{"formula": "YAl3O6", "sg": "C2/m", "case": "neutral aluminum vacancy (6-fold site), periodic cell with 30 atoms", "xc": "DFT-PBE", "computed widest gap near the Fermi level [eV]": 4.566, "computed gap between filled and empty levels [eV]": 0.000}